{"compound": "MoO2Cl2/Mo(111) adsorption system", "method": "optB88-vdW//rev-vdW-DF2", "remark": "the same calculation in rev-vdW-DF2 missed its lab check; some starts fell apart, so it may be short-lived", "adsorption energy ΔE_ads (exothermic negative) [eV]": -6.05, "formation energy relative to Mo(s), HCl(g), H2O(g) and H2(g) [eV]": -6.89}
{"compound": "Ru(0001) + 5.3 H/nm² (adsorbed on the bare surface)", "system": "reaction 1/2 H2(g) → H(surface), 0.76 nm² cell", "method": "r²SCAN+rVV10", "remark": "this method missed its lab check", "mean ΔE_rxn from zero up to this coverage [eV]": -0.71, "mean energy of reaction for raising the coverage from 4.0 per nm² to this value [eV]": -0.68}
{"compound": "bare (-111) surface of monoclinic HfO2", "system": "reaction ZrCl4 → ZrCl3* + Cl* (dissociative adsorption), 1.31 nm² cell", "method": "r²SCAN+rVV10", "d(Zr-O) of the new bond, product [angstrom]": 1.95, "d(Cl-Hf) of the new bond, product [angstrom]": 2.99}
{"compound": "bare Si(001)-2×1", "system": "band of the umbrella of GeH3 bonded to Si (one mode per cell) at the reacting site after the step GeH4(g) → GeH3* + H* (at the two atoms of one dimer (bare Si and bare Si)), 2.4 nm² cell", "method": "PBEsol", "remark": "not checked against measurements; the product may have lower forms; rough, from few k-points", "IIR per cell (in-plane, x + y) [km/mol]": 140}